PET-OMat-S (machine-learned potential) predicts that In3AlN3Sb (space group Cm) (remark: without LO-TO splitting) has a highest zone-center phonon of 593 cm-1.

r2SCAN predicts that Sc3Co2Ga (space group P4/mmm) (uniaxially strained by -3.6% along [001], zero transverse strain) has a lowest optical phonon at the zone centre (negative if imaginary) of 112.7 cm⁻¹.

PET-OMat-S (machine-learned potential) gives Y6In2GaP3 (space group C2/m) a volume of 25.7 Å³/atom.

r2SCAN gives K3NbO4 (space group Imm2) (at the lattice parameters of Tl3NbO4) a lowest optical phonon at the zone centre (negative if imaginary) of -107.3 cm⁻¹, a mean electronic relative permittivity of 2.492 and a long-wavelength refractive index (mean over directions) of 1.579.